First-principles data

| compound | system | method | remark | infrared intensity (per cell, summed over both in-plane directions) [km/mol] |
|---|---|---|---|---|
| Q³ α-cristobalite SiO2(101) surface (4.9 SiOH nm⁻²) | band of the umbrella of CH3 bonded to C (one mode per cell) at the reacting site after the step O-SiMe3* + ZnEt2 → O-ZnEt* + SiMe3Et (earlier: SiMe3(NMe2) binds at O-H and loses NMe2 as HNMe2), cell area 1.6 nm² | GGA-PBEsol | not checked against measurements; the product may have lower forms; rough, from few k-points | 0.4 |